Calculated properties

formula	symmetry	case	functional	remark	result
bixbyite indium(III) oxide	-	Cr substitutional on In (Cr_In), charge +2, spin 1/2, on the In site with 6 O at a mean 2.19 Å, about C2 symmetry, nucleus: In with 6 O at 2.16 to 2.33 Å, 3.73 Å from the atom with the most spin, mean of 2 alike	PBEsol on HSE06 geometries	-	quadrupole coupling eQVzz/h of ¹¹⁵In 173 MHz; net spin on the atom (in its Voronoi cell) 0.001 electrons
IGZO (InGaZnO4)	#10	Rh substitutional on Ga (Rh_Ga), Ga and Zn ordered in rows, charge 0, spin 1, about Cs symmetry, nucleus: In with 6 O at 2.16 to 2.24 Å, 3.67 Å from the atom with the most spin	DD-PBE0 on HSE06 geometries	-	quadrupole coupling eQVzz/h of ¹¹⁵In 196 MHz; net spin on the atom (in its Voronoi cell) 0.000 electrons
monoclinic HfO2	P21/c	In on Hf's site next to La on Hf's site, charge -1, spin 1/2, about C1 symmetry, nucleus: In with 6 O at 2.08 to 2.26 Å, part of the defect, 2.69 Å from the atom with the most spin	HSE06	this charge is never the stable one	quadrupole coupling eQVzz/h of ¹¹⁵In -83.8 MHz; field-gradient asymmetry η 0.60; net spin on the atom (in its Voronoi cell) -0.006 electrons; net s spin on the atom (in its PAW sphere) -0.003 electrons; net p spin on the atom (in its PAW sphere) -0.004 electrons